Lu5Ir4Ge10 (P4/mbm) / r²SCAN / occupation n_4s per Ge atom 1.3 / E<sub>F</sub>-referenced center of mass of the occupied Ge 4s partial DOS -9.18 eV / occupation n_4p per Ge atom 2.8 / E<sub>F</sub>-referenced center of mass of the occupied Ge 4p partial DOS -3.70 eV
La3RhSe2 (I4/mmm) / r2SCAN+rVV10 / occupation n_4p per Se atom 4.5 / E<sub>F</sub>-referenced center of mass of the occupied Se 4p partial DOS -4.29 eV
rhombohedral Br<sub>6</sub>GaNaPb<sub>2</sub> (No. 146) / r2SCAN+rVV10 / magnitude of C<sub>Q</sub>(Ga) 2.35 MHz / position of the highest-frequency peak in the gallium NQR spectrum 1.18 MHz
hexagonal Au<sub>12</sub>MnZn<sub>3</sub> (No. 187) / r²SCAN / mean Bader charge on manganese atoms 1.09 e / mean Bader charge on gold atoms -0.27 e / mean Bader charge on zinc atoms 0.71 e
LaAsO (P21/m) / r²SCAN / single-crystal elastic constant C11 127 GPa / single-crystal elastic constant C12 51.7 GPa / single-crystal elastic constant C13 59.6 GPa / single-crystal elastic constant C22 116 GPa / single-crystal elastic constant C23 33.5 GPa / single-crystal elastic constant C33 68.4 GPa
monoclinic BeHP (No. 12) / r2SCAN + SOC / r2SCAN band gap with spin-orbit coupling 1.85 eV
monoclinic Sb<sub>3</sub>Se<sub>6</sub>Sr (No. 11) / r2SCAN+rVV10 / calculated E<sub>gap</sub> with SO coupling 0.00 eV
monoclinic Li<sub>2</sub>NiO<sub>3</sub> (No. 12) / HSE06 / calculated E<sub>gap</sub> 2.9 eV
hexagonal BGe<sub>3</sub>Hf<sub>5</sub> (No. 193) / r²SCAN / wavelength of the reflectance dip 740 nm / R<sub>min</sub> at the reflectivity dip 42 %
tetragonal AuCu<sub>2</sub>Sc<sub>3</sub> (No. 123) / r²SCAN / Sc-3d N(E<sub>F</sub>) per eV per Sc atom 0.76 / Cu-3d N(E<sub>F</sub>) per eV per Cu atom 0.11 / Au-5d N(E<sub>F</sub>) per eV per Au atom 0.084
orthorhombic Pd<sub>2</sub>W (No. 71) / r²SCAN / bare Drude plasma energy 5.56 eV / unscreened plasma energy (minimum over polarisation directions) 3.93 eV / solar absorptance of an opaque sample 39 % / light transmittance τ<sub>v</sub> of a 10 nm layer 16 % / average interband ε₂ between 800 and 2500 nm 34
Sr3Al2N4 (C2/c) / r2SCAN shifted to the HSE06 gap / refractive index in the long-wavelength limit 2.21 / electronic contribution to the dielectric constant 4.86 / 589 nm refractive index 2.30 / long-wavelength birefringence 0.056 / birefringence at a wavelength of 589 nm 0.072 / Abbe number 17
hexagonal Hf<sub>6</sub>MoSb<sub>2</sub> (No. 189) / r²SCAN / G 42.0 GPa / elastic modulus (E) 113 GPa / Poisson's ratio ν 0.35 / calculated density 12.2 g/cm^3 / modulus of hydrostatic compression 123 GPa / universal anisotropic index 2.4
rhombohedral In<sub>3</sub>MnNa<sub>3</sub>O<sub>8</sub> (No. 166) / r2SCAN+U / energy separation to the next valence band of the same spin 0.00 eV
Cs2CeGdS4 (P-3m1) / r2SCAN+rVV10 shifted to the HSE06 gap / refractive index in the long-wavelength limit 2.03 / electronic contribution to the dielectric constant 4.12 / 589 nm refractive index 2.09 / long-wavelength birefringence 0.061 / birefringence at a wavelength of 589 nm 0.073 / Abbe number 23
cubic BiCo<sub>4</sub>Cu<sub>3</sub>O<sub>12</sub> (No. 204) / r2SCAN+U (remark: One compound that might be among its lowest competing phases, Cu5Co19O32 (structure by analogy, space group R3m, with 56 atoms in its primitive cell), went uncalculated, so the energy above the hull may be too low) / hull distance 35 meV atom⁻¹
orthorhombic LiPaS<sub>5</sub>Sr<sub>2</sub> (No. 36) / r2SCAN+rVV10 shifted to the HSE06 gap / calculated absorption threshold measured from the band-gap energy 0.07 eV / threshold energy for direct absorption of 10 per micrometer 3.12 eV / α<sub>direct</sub> at λ = 589 nm 0.00 per μm / ideal solar cell efficiency for a 0.5 μm thick absorber with direct absorption only 12.4 %
CeI2Br2 (C2/c) / r2SCAN+rVV10 / zz component of the Ce electric-field-gradient tensor in its principal axis system -6.91 ×10²¹ V/m² / Ce-site field-gradient asymmetry parameter 0.77 / zz component of the I electric-field-gradient tensor in its principal axis system -16.0 ×10²¹ V/m² / I-site field-gradient asymmetry parameter 0.30 / magnitude of C<sub>Q</sub>(I) 266 MHz / position of the highest-frequency peak in the iodine NQR spectrum 78.3 MHz
MgPd4Cu3 (P4/mmm) / r²SCAN / ω<sub>p</sub> 5.74 eV / square root of the mean-square Fermi velocity 8.85 ×10⁵ m/s / ρ<sub>0</sub> × λ 13.4 ×10⁻¹⁶ Ω m² / lowest free-carrier plasma energy 5.56 eV / Drude plasma energy (maximum over directions) 5.83 eV / resistivity–mean free path product along the best axis 13.1 ×10⁻¹⁶ Ω m²
triclinic MgMo<sub>3</sub>S<sub>4</sub> (No. 2) / r²SCAN / single-crystal elastic constant C11 212 GPa / single-crystal elastic constant C12 40.9 GPa / single-crystal elastic constant C13 59.2 GPa / single-crystal elastic constant C22 159 GPa / single-crystal elastic constant C23 47.0 GPa / single-crystal elastic constant C33 185 GPa
tetragonal Ag<sub>2</sub>Ba<sub>5</sub>In (No. 140) / r²SCAN / DOS at E<sub>F</sub> 0.80 per eV per atom
neodymium copper tin selenide Nd3CuSnSe7 (P6_3) / r2SCAN+rVV10 / B/G ratio 2.19 / longitudinal sound velocity 3.73 km s⁻¹ / v<sub>t</sub> 1.99 km s⁻¹ / average speed of sound 2.22 km s⁻¹ / Debye temperature 225 K / minimum lattice thermal conductivity 0.50 W/mK
triclinic C<sub>10</sub>H<sub>9</sub>N<sub>3</sub>O<sub>2</sub>S (No. 2) / r2SCAN+rVV10 / Bader volume averaged over C sites 10.2 Å^3 / Bader volume averaged over H sites 5.9 Å^3 / Bader volume averaged over O sites 18.1 Å^3 / Bader volume averaged over N sites 15.0 Å^3 / Bader volume averaged over S sites 5.5 Å^3
tetragonal LaPd<sub>2</sub>Zn<sub>4</sub> (No. 136) / r²SCAN / maximum ρλ over the transport axes 20.1 ×10⁻¹⁶ Ω m²
hexagonal Nb<sub>3</sub>SbTe<sub>3</sub> (No. 176) / HSE06 / calculated E<sub>gap</sub> 0.0 eV
Sr4PdPt3 (Pmm2) / r²SCAN / occupation n_4d per Pd atom 9.7 / E<sub>F</sub>-referenced center of mass of the occupied Pd 4d partial DOS -2.19 eV / occupation n_5d per Pt atom 9.5 / E<sub>F</sub>-referenced center of mass of the occupied Pt 5d partial DOS -2.17 eV
rhombohedral Na<sub>3</sub>O<sub>8</sub>Sc<sub>3</sub>V (No. 166) / r2SCAN+U / electron mass m* in the basal (ab) plane 6.9 m_e / m<sub>e</sub>* along c 22 m_e
orthorhombic SiP (Cmc21) / r2SCAN+rVV10 shifted to the HSE06 gap / refractive index in the long-wavelength limit 2.99 / electronic contribution to the dielectric constant 8.94 / 589 nm refractive index 3.29 / long-wavelength birefringence 0.204 / birefringence at a wavelength of 589 nm 0.229 / threshold energy for direct absorption of 1 per micrometer 2.59 eV
orthorhombic Mn<sub>2</sub>O<sub>5</sub>P (No. 58) / HSE06 / calculated E<sub>gap</sub> 1.8 eV
tetragonal MnO<sub>4</sub>Ti (No. 119) / r2SCAN+U / bulk elastic modulus 192 GPa
orthorhombic CaCuRhSr (No. 38) / r²SCAN / absorptive part of the interband relative permittivity at 0.5 eV 52 / absorptive part of the interband relative permittivity at 0.75 eV 41 / absorptive part of the interband relative permittivity at 1 eV 27 / absorptive part of the interband relative permittivity at 1.25 eV 20 / absorptive part of the interband relative permittivity at 1.5 eV 20 / absorptive part of the interband relative permittivity at 2 eV 13
NaLiMn2F6 (R3) / r2SCAN + SOC / anisotropy constant K -0.024 MJ/m³ / magnetic anisotropy energy (MAE) -0.0090 meV per magnetic atom